When an ultrathin sheet of As2Se3 (No. 12) (2-layer-thick film) is calculated with PBE+D3(BJ), the electron affinity is 4.41 eV.
We ran GGA-PBEsol on Pd (110) (No. 225) (d_slab = 5.5 Å) and found that its average nearest-neighbor distance is 2.680 Å, its slab thickness between the outermost nuclei is 3.964 Å and its shortest interatomic distance is 2.680 Å.
When TaTi3Si4 (No. 69) is calculated with GGA-PBE, the mean Ta–neighbor distance (12 nearest neighbors) is 2.785 Å.
When Te substituting for Se in Ag2Se (No. 19) (1/8 substitution) is calculated with BLYP+D3, the calculated E_LUMO − E_HOMO is 0.000 eV.